Simulation summary

At the rev-vdW-DF2 level, Li2C3 (C2/m) shows a N(E) within ~0.2 eV of E_F of 0.146 states/eV per atom. According to PBEsol+D3(BJ), Cd₃Se₂Te (P3m1, no. 156) (+2% biaxial strain in the (0001) plane) has a theoretical band gap E_g of 0.2 eV. According to r2SCAN, Cd₂AsBr (P6̄m2, no. 187) has a ρ of 6.195 g cm⁻³, a mean NN distance of 2.864 angstrom, a lattice parameter along the a axis of 4.103 angstrom, a unit cell dimension c of 6.982 angstrom and a ⟨d⟩ from the Br site to its 6 NNs of 3.128 angstrom. At the BLYP level, the Pd-Co-Sn compound Pd₅CoSn₂ (Pmm2, no. 25) (at 2.5 GPa) shows a total density of states (TDOS) at E_F of 0.624 states/eV per atom, an electron spin polarization in an energy window around E_F of -40.70 % and a maximum site-projected spin moment of 1.610 μ_B. At the LDA level, the Ni-Ag-Cu compound Ni₂AgCu₃ (Pm, no. 6) (+2.4% biaxial strain in the (001) plane, other dimensions held) shows a theoretical band gap E_g of 0.0 eV. According to PBEsol, Co₅Pt₂SiGe₃ (P6̄m2, no. 187) (at 6 GPa) has a N(E) within ~0.4 eV of E_F of 0.887 states/eV per atom, an electron spin polarization in an energy window around E_F of -43.51 % and a maximum site-projected spin moment of 1.357 μ_B. At the PBE level, BaMg4 (I4/mmm) (on the lattice of BaAl4) shows a N(E) within ~0.2 eV of E_F of 0.928 states/eV per atom. At the PBEsol level, cubic K2SnBr6 (Fm-3m) (+1.5% biaxial strain in the (001) plane, other dimensions held) shows a mean NN distance of 2.867 angstrom, a distance from tin to the closest atom in its first coordination shell of 2.611 angstrom and a longest Sn–neighbour distance in the first coordination sphere of 2.618 angstrom. At the PBE0 level, NaCa₂LaTi₄O₁₂ (P4̄2m, no. 111) shows a theoretical minimum direct band gap of 4.089 eV. At the LDA level, Ti₂Nb₃N₅ (titanium niobium nitride) (P6̄m2, no. 187) shows a lattice parameter along the a axis of 2.897 angstrom, a unit cell dimension c of 13.82 angstrom, a ρ of 7.348 g cm⁻³, a mean NN distance of 2.161 angstrom, a distance from titanium to the closest atom in its first coordination shell of 2.126 angstrom and a longest Ti–neighbour distance in the first coordination sphere of 2.160 angstrom. At the PBE level, a 2D slab of Bi₄SeTe₅ (-1% uniaxial strain along a shortest lattice vector) shows an in-plane transverse strain of 0.276 %. At the PBE level, BaCuF₄ (barium copper fluoride) (Cmc2₁, no. 36) (+3% biaxial strain in the (001) plane) shows a maximum site-projected spin moment of 0.722 μ_B, a strain energy of 4.400 meV per atom and a mean in-plane stress (negative in compression) of 1.702 GPa. At the PBE level, Ti₂NbGe₆ (titanium niobium germanide) (C222, no. 21) shows a cell volume per atom of 16 Å³ per atom. At the MACE-MPA-0 (machine-learned potential) level, AlGaB₂As₄ (P4̄2m, no. 111) shows a polycrystalline shear modulus in the Voigt-Reuss-Hill approximation of 39.39 GPa, a Hill Young's modulus E_H of 101.4 GPa, a C11 of 104.3 GPa, a C12 of 57.07 GPa, a C13 of 63.55 GPa and a C33 of 148.5 GPa. At the PBEsol level, fluorite-type PtSn2 (Fm-3m) (on the lattice of PtIn2) shows a N(E) within ~0.2 eV of E_F of 0.331 states/eV per atom and an average v_F of 8.792 10⁵ m/s. At the PET-OMat-S (machine-learned potential) level, the Ru-Ni-Cu-Al compound Ru₂Ni₂CuAl₅ (P2/m, no. 10) shows a min. optical phonon freq. at Γ (imag. as negative) of 109.0 cm^-1. According to r2SCAN, LaYO3 (P-3m1) (+1% biaxial strain in the (10-10) plane, other dimensions held) (remark: without LO-TO splitting) has a highest phonon wavenumber at q = 0 (without LO–TO splitting) of 543 cm^-1. At the PBE+U level, KFeZrF₇ (potassium iron zirconium fluoride) (Cmcm, no. 63) shows a magnetic moment of 0.4 μB/atom. According to SCAN, IrNiSi2 (Pmn21) has a N(E) within ~0.2 eV of E_F of 0.163 states/eV per atom. According to PBE, Ti₄WC₅ (titanium tungsten carbide) (R3̄m, no. 166) (-0.8% biaxial strain in the (0001) plane) has a cell volume per atom of 10 Å³ per atom. At the r2SCAN level, VI2 (P-3m1) shows a magnetic moment of 1.0 μB/atom. According to MACE-MPA-0 (machine-learned potential), the Ru-Pt-Ni-Al compound Ru₂PtNiAl₄ (Pm, no. 6) (remark: doubtful: it relaxed to a cell whose proportions differ from the given one's by over 8%) has a cell volume per atom of 15 Å³ per atom. At the rev-vdW-DF2 level, MoPtS₄ (molybdenum platinum sulfide) (P6̄m2, no. 187) shows a ρ of 6.233 g cm⁻³, a mean NN distance of 2.430 angstrom, a lattice parameter along the a axis of 3.263 angstrom, a unit cell dimension c of 12.12 angstrom and a ⟨d⟩ from the Pt site to its 6 NNs of 2.428 angstrom. At the SevenNet-l3i5 (machine-learned potential) level, a sheet of AuBr (+2% biaxial strain in its plane) (remark: doubtful: it relaxed to a cell whose proportions differ from the given one's by over 8%; without LO-TO splitting) shows a highest phonon wavenumber at q = 0 (without LO–TO splitting) of 214 cm^-1. According to PBEsol, the Ca-Pb compound Ca₃Pb (Pm3̄m, no. 221) (+2% biaxial strain in the (110) plane, other dimensions held) (remark: doubtful: the average over energy may be far from the value at the Fermi level itself, and can even change the other way) has a N(E) within ~0.2 eV of E_F of 0.757 states/eV per atom and an average v_F of 1.679 10⁵ m/s. According to r2SCAN+rVV10, Cd₅PbS₅Se (P3m1, no. 156) (at 0.5 GPa) has an electron band mass of 0.25 m_0. According to Stillinger-Weber (force field), Cd₃Hg₃S₅Se (P3m1, no. 156) (-1% biaxial strain in the (0001) plane) has a strain energy of 1.943 meV per atom and a mean in-plane stress (negative in compression) of -1.244 GPa. At the PBE level, inverse Heusler Ti₂CoSi shows a cell volume per atom of 14 Å³ per atom. According to PBE, NiPd (R-3m) (remark: doubtful) has a magnetic moment of 0.5 μB/atom. According to LDA, Ni4SiGe3 (Pm) has a N(E) within ~0.2 eV of E_F of 0.297 states/eV per atom. At the PBE level, trigonal Rb₂GeF₆ shows a theoretical minimum direct band gap of 5.782 eV. At the GW (G0W0 from PBEsol) level, MgZn₂Se₃ (magnesium zinc selenide) (P3m1, no. 156) shows a theoretical minimum direct band gap of 2.495 eV.